First-principles data

At the r²SCAN level, LaAgGa (P-6m2) shows a V/N of 24.0 Å³ per atom. At the r²SCAN level, Pt6NiMo (C2/m) shows a plasma energy ħω_p of 3.50 eV, a root-mean-square Fermi velocity of 2.90 ×10⁵ m/s, a ρ_0λ product of 13.1 ×10⁻¹⁶ Ω m², a minimum plasma energy ħω_p of 3.22 eV, a largest intraband plasma frequency of 3.78 eV and a product of bulk resistivity and mean free path (ρ_0λ) along the optimal axis of 12.1 ×10⁻¹⁶ Ω m².